DFT results

Task: estimate the PET-MAD-S 1.6 (machine-learned potential) result for In<sub>3</sub>Ga<sub>3</sub>Sb<sub>5</sub>As (space group Pm).
Answer: Voigt–Reuss–Hill shear modulus 18.10 GPa, VRH Young's modulus 47.75 GPa, ν<sub>VRH</sub> 0.319, Vickers hardness (empirical model) 2.733 GPa, speed of sound (longitudinal, polycrystalline) 3.587 km s⁻¹ and v<sub>t</sub> (polycrystal) 1.850 km s⁻¹

Q: What does MACE-MPA-0 (machine-learned potential) give for Ti6Co5Ni (space group Immm)?
A: The Voigt–Reuss–Hill shear modulus is 36.83 GPa, the VRH Young's modulus is 102.6 GPa, the ν<sub>VRH</sub> is 0.393, the speed of sound (longitudinal, polycrystalline) is 5.603 km s⁻¹, the v<sub>t</sub> (polycrystal) is 2.355 km s⁻¹ and the Θ<sub>D</sub> (elastic) is 334.3 K.

Q: What does EAM (force field) give for the Ta-Ag compound Ta<sub>3</sub>Ag<sub>2</sub> (space group I4/mmm) (remark: doubtful: it relaxed to a cell whose proportions differ from the given one's by over 8%)?
A: The Voigt–Reuss–Hill shear modulus is 46.28 GPa, the VRH Young's modulus is 125.0 GPa, the C<sub>11</sub> is 173.9 GPa, the C<sub>12</sub> is 120.4 GPa, the C<sub>13</sub> is 124.9 GPa and the C<sub>33</sub> is 163.4 GPa.

Task: estimate the BEEF-vdW result for the Mn-Ir compound Mn<sub>3</sub>Ir (space group Pm-3m) (remark: doubtful: the cell is unstable against strain in DFT).
Answer: Voigt–Reuss–Hill shear modulus 163.1 GPa, VRH Young's modulus 402.0 GPa, C<sub>11</sub> 400.7 GPa, C<sub>12</sub> 174.8 GPa, C<sub>44</sub> 208.7 GPa and ν<sub>VRH</sub> 0.232

Q: What does rev-vdW-DF2 give for the potassium chloride KCl<sub>2</sub> (space group C2/m)?
A: The Voigt–Reuss–Hill shear modulus is 6.54 GPa, the VRH Young's modulus is 17.11 GPa, the ν<sub>VRH</sub> is 0.309, the speed of sound (longitudinal, polycrystalline) is 3.477 km s⁻¹ and the v<sub>t</sub> (polycrystal) is 1.830 km s⁻¹.

Q: What does PET-OMat-S (machine-learned potential) give for the nickel germanide Ni<sub>5</sub>Ge (space group C2/m)?
A: The Voigt–Reuss–Hill shear modulus is 65.00 GPa, the VRH Young's modulus is 174.9 GPa, the ν<sub>VRH</sub> is 0.346, the speed of sound (longitudinal, polycrystalline) is 5.502 km s⁻¹, the v<sub>t</sub> (polycrystal) is 2.673 km s⁻¹ and the Θ<sub>D</sub> (elastic) is 400.4 K.

Q: What does MACE-MPA-0 (machine-learned potential) give for Y3O2 (space group R-3m) (on the lattice of Y3N2)?
A: The Voigt–Reuss–Hill shear modulus is 43.74 GPa, the VRH Young's modulus is 106.0 GPa, the C<sub>11</sub> is 137.5 GPa, the C<sub>12</sub> is 46.02 GPa, the C<sub>13</sub> is 27.75 GPa and the C<sub>33</sub> is 90.87 GPa.

Task: estimate the PET-OMAD-S (machine-learned potential) result for the Nb-Mg compound Nb<sub>2</sub>Mg (space group I4/mmm).
Answer: Voigt–Reuss–Hill shear modulus 30.11 GPa, VRH Young's modulus 81.04 GPa, C<sub>11</sub> 134.2 GPa, C<sub>12</sub> 118.0 GPa, C<sub>13</sub> 53.32 GPa and C<sub>33</sub> 105.2 GPa

Task: estimate the PET-MAD-S 1.6 (machine-learned potential) result for Sr4Hg3Ga (space group Pmm2).
Answer: Voigt–Reuss–Hill shear modulus 12.84 GPa, VRH Young's modulus 33.74 GPa, ν<sub>VRH</sub> 0.314, speed of sound (longitudinal, polycrystalline) 2.715 km s⁻¹, v<sub>t</sub> (polycrystal) 1.413 km s⁻¹ and Θ<sub>D</sub> (elastic) 146.8 K

Task: estimate the MACE-MPA-0 (machine-learned potential) result for AgAuIn4 (space group Ama2).
Answer: Voigt–Reuss–Hill shear modulus 7.21 GPa, VRH Young's modulus 20.45 GPa, max. Γ phonon freq. (computed cell) 141.7 cm-1, ν<sub>VRH</sub> 0.419, speed of sound (longitudinal, polycrystalline) 2.426 km s⁻¹ and v<sub>t</sub> (polycrystal) 0.907 km s⁻¹

Task: estimate the PET-OMAD-S (machine-learned potential) result for CdHg<sub>4</sub>S<sub>2</sub>Se<sub>3</sub> (space group Imm2).
Answer: Voigt–Reuss–Hill shear modulus 13.93 GPa, VRH Young's modulus 38.43 GPa, ν<sub>VRH</sub> 0.380, speed of sound (longitudinal, polycrystalline) 3.113 km s⁻¹, v<sub>t</sub> (polycrystal) 1.371 km s⁻¹ and Θ<sub>D</sub> (elastic) 153.1 K

Q: What does r²SCAN give for the Ta-Rh-Co compound TaRhCo<sub>4</sub> (space group F-43m) (remark: doubtful)?
A: The Voigt–Reuss–Hill shear modulus is 84.32 GPa, the VRH Young's modulus is 225.7 GPa, the C<sub>11</sub> is 339.6 GPa, the C<sub>12</sub> is 179.1 GPa, the C<sub>44</sub> is 87.16 GPa and the ν<sub>VRH</sub> is 0.338.

Task: estimate the PET-MAD-S 1.6 (machine-learned potential) result for the indium titanium fluoride In<sub>2</sub>TiF<sub>6</sub> (space group P-3m1) (remark: doubtful: the cell is unstable against strain in DFT).
Answer: Voigt–Reuss–Hill shear modulus 11.66 GPa, VRH Young's modulus 31.87 GPa, C<sub>11</sub> 58.15 GPa, C<sub>12</sub> 41.31 GPa, C<sub>13</sub> 27.60 GPa and C<sub>33</sub> 53.22 GPa

Q: What does MACE-MPA-0+D3(BJ) (machine-learned potential) give for Cd<sub>3</sub>Zn<sub>3</sub>S<sub>4</sub>Se<sub>2</sub> (space group C2/m)?
A: The Voigt–Reuss–Hill shear modulus is 27.81 GPa, the VRH Young's modulus is 74.17 GPa, the ν<sub>VRH</sub> is 0.334, the speed of sound (longitudinal, polycrystalline) is 4.301 km s⁻¹, the v<sub>t</sub> (polycrystal) is 2.150 km s⁻¹ and the Θ<sub>D</sub> (elastic) is 269.8 K.

Task: estimate the PET-MAD-S 1.6 (machine-learned potential) result for the yttrium scandium indium nitride YScIn<sub>2</sub>N<sub>4</sub> (space group I-4m2).
Answer: Voigt–Reuss–Hill shear modulus 106.2 GPa, VRH Young's modulus 267.4 GPa, C<sub>11</sub> 303.6 GPa, C<sub>12</sub> 107.8 GPa, C<sub>13</sub> 134.2 GPa and C<sub>33</sub> 307.6 GPa

Q: What does SevenNet-l3i5 (machine-learned potential) give for CrV3 (space group P4/nmm)?
A: The Voigt–Reuss–Hill shear modulus is 50.93 GPa, the VRH Young's modulus is 140.9 GPa, the C<sub>11</sub> is 280.1 GPa, the C<sub>12</sub> is 164.9 GPa, the C<sub>13</sub> is 158.6 GPa and the C<sub>33</sub> is 280.7 GPa.